Crystal; Space group; Case; Theory; Remark; Result; experimental value
RuCo2Al; Fm-3m, no. 225; -; DFT (PBEsol); -; "stiffness matrix element C12 189.8 GPa; stiffness matrix element C44 141.9 GPa; largest local magnetic moment (spin contribution) 1.491 Bohr magnetons; Poisson's ratio (Voigt–Reuss–Hill average) 0.325; longitudinal wave velocity of the polycrystalline aggregate 6.250 km s⁻¹; v_t (polycrystal) 3.184 km s⁻¹"; -
Hf2In4Ga; P4/mbm, no. 127; neutral interstitial Ga (Ga_{i}), 28-atom host supercell; revTPSS; -; near-Fermi-level density of states (DOS, window half-width ≈ 0.4 eV) 0.403 states/eV per atom; -
Ca2MgCu2; P-3m1, no. 164; neutral interstitial N (N_{i}), 30-atom host supercell; DFT-LDA; -; near-Fermi-level density of states (DOS, window half-width ≈ 0.4 eV) 0.591 states/eV per atom; -
BaAu2; I4_1/amd, no. 141; (110) surface plane, 9.4 Å slab; HSE06 hybrid DFT; doubtful; near-Fermi-level density of states (DOS, window half-width ≈ 0.2 eV) 0.308 states/eV per atom; -
TiCrN; P4/nmm, no. 129; -; DFT (PBEsol); -; lowest Γ-point phonon frequency excluding acoustic modes (imaginary reported as negative) 191.7 cm⁻¹; -
24R-SiC; R3m, no. 160; Li dopant on a Si site (LiSi) (site 4 of 8), 3.12% Li doping; HSE06 hybrid DFT; doubtful: the moment doesn't fit the electron count, so bands are partly filled on this k-mesh; "calculated largest eigenvalue gap in the neighborhood of the Fermi level 0.674 eV; calculated E_LUMO − E_HOMO 0.000 eV; net spin magnetisation per cell 1.5 Bohr magnetons; largest local magnetic moment (spin contribution) 0.337 Bohr magnetons"; undoped SiC (24R, R3m): band gap 2.73 eV (indirect, exciton energy gap, free-exciton binding energy not added, low temperature, optical absorption and luminescence)
SrCa2Zn2; C2/m, no. 12; La dopant on a Sr site (LaSr), substitution level 1/5; SOGGA; -; near-Fermi-level density of states (DOS, window half-width ≈ 0.4 eV) 0.890 states/eV per atom; -
Hf3RhCo2; P4/mmm; (110) surface, 8.9 Å film; r2SCAN meta-GGA; -; E_vac − E_F 4.04 eV; -
PdAu4Al; Amm2, no. 38; (010) surface plane, 4.0 Å slab; HISS+SOC; -; calculated energy band gap 0.00 eV; -
Pt5Au4; I4/mmm, no. 139; (100) surface plane, 8.5 Å slab; r²SCAN+SOC; -; near-Fermi-level density of states (DOS, window half-width ≈ 0.2 eV) 0.973 states/eV per atom; -
Ti2TaZn6; P6/mmm; (10-10) surface, 12.6 Å film; r2SCAN meta-GGA; -; γ_surf 1.79 J/m²; -
K2Mn3S4; P2/c, no. 13; neutral interstitial H (H_{i}), pure-element reservoirs, 36-atom supercell; TM; "not the ground state; doubtful: it includes the strain energy of another functional's geometry"; defect formation energy 0.27 eV; -
Zr5Ni4Al; P4/m; Sc substituting for Zr (4-fold site), 1 in 15; r²SCAN+rVV10; doubtful: it includes the strain energy of another functional's geometry; ΔE_sub -0.12 eV; -
CoPd6Zn; P4/mmm; neutral Zn vacancy, 32-atom cell, from the pure elements; DFT (PBEsol); -; defect formation energy 2.63 eV; -
Ni2SiO4; Fd-3m, no. 227; C dopant on a Ni site (CNi), substitution level 1/16; r2SCAN meta-GGA; -; "net spin magnetisation per cell 30 Bohr magnetons; largest local magnetic moment (spin contribution) 1.690 Bohr magnetons"; -
Co2CuAl3; P4/mmm; -; PBEsol+SOC; -; near-Fermi-level density of states (DOS, window half-width ≈ 0.2 eV) 0.401 states/eV per atom; -